Computed values

With optB88-vdW, we obtain for 1T-HfS2 in P-3m1, #164 (+2.25% [1-100]/[11-20] shear strain) an elastic strain energy of 2.070 meV/atom and a τ of 1.320 GPa. With SevenNet-l3i5 (machine-learned potential), we obtain for ZrPt3Si4 in Pm (-3% biaxial strain in the (001) plane) an atomic volume of 16.0 Å³/atom. Calculations on SZn in P3m1, #156 ((0001)-plane biaxial strain: -1.2%) with r2SCAN yield a strain component in the direction normal to (0001) of 0.734 %. Calculations on a sheet of BiSbTe3 with revPBE+D3(BJ) yield a conduction band minimum below the vacuum level of 3.87 eV.